formula; space group; method; result
TlMn4O8; Cm; hybrid DFT (HSE06); computed band-gap energy 1.84 eV
Cu4VO5; P1; DFT (r2SCAN); "largest atom-resolved magnetic moment 0.31 μ_B; μ0M 0.00 T; magnitude of the spin polarisation of the Fermi-level density of states 0.00 %; E(lowest non-FM order) − E(FM) -14 meV per magnetic atom"